Within HSE06, Cd substituting for Si in sinoite (Si2ON2) is found to have an emission FWHM at 300 K for electron capture in charge state -1 of 0.65 eV.